Calculated properties

formula	symmetry	case	theory	remark	result
wurtzite GaN	#186	Li-Li pair (Li_i–Li_Ga), global-minimum configuration found for each charge state	HSE06	not checked against measurements	change in defect formation energy at -1.5% volumetric strain under hydrostatic deformation, charge state -1, Fermi level at the VBM 70 meV; change in defect formation energy at +1.5% volumetric strain under hydrostatic deformation, charge state -1, Fermi level at the VBM -77 meV; formation energy at -2% (001) biaxial strain relative to the unstrained crystal, charge state -1, Fermi level at the valence band maximum 123 meV; formation energy at +2% (001) biaxial strain relative to the unstrained crystal, charge state -1, Fermi level at the valence band maximum -316 meV; change in defect formation energy at -1% strain under uniaxial stress along [100] for charge state -1, most favorable orientation, Fermi level at the VBM -33 meV; change in defect formation energy at +1% strain under uniaxial stress along [100] for charge state -1, most favorable orientation, Fermi level at the VBM -74 meV
bare rutile SnO2(110)	-	ordered monolayer of the thiol C11H24OS (R-SH → RS* + H*, R = 11-hydroxyundecyl, H* on a surface anion)	rev-vdW-DF2	this kind of calculation missed its lab check; sensitive to the slab's thickness	most stable coverage by energy per molecule (among 2.33, 3.11 and 4.66) 2.33 molecules/nm²